Calculated properties

AgTeS (space group Cc, no. 9) | r2SCAN | volume: 27 Å³ per atom
WRu3Ga2 (space group Cmcm, no. 63), non-spin-polarized | r2SCAN | formation energy: -0.3 eV per atom
LiGeSiN3 (space group Cc) | PBE | magnetic moment: 0.0 μB per atom
Cs2CoPdF6 (space group P4/mmm, no. 123), transition: Néel | r2SCAN linear response | mean-field Néel temperature by linear response: 751 K | Curie-Weiss temperature by linear response: -380 K | magnon bandwidth by linear response: 283 meV | magnon speed by linear response: 34.4 km/s
HfZr3O6Te2 (space group P4mm) | r2SCAN+rVV10 | volume: 15 Å³ per atom
ZnFeInO4 (space group P3m1, no. 156) | r2SCAN+U+rVV10 | gain of a spin spiral over the lowest collinear order: 14.7 meV per magnetic atom | twist of the spin spiral: 728 ° per nm | period of the spin spiral: 5 Å | angle from collinear of the spiral's nearest spins that turn: 60 °
LuAcCl6 (space group P-6) | HSE06 | calculated band gap: 5.7 eV
Pd3US4 (space group Pm-3n, no. 223) | r2SCAN | calculated band gap: 0.0 eV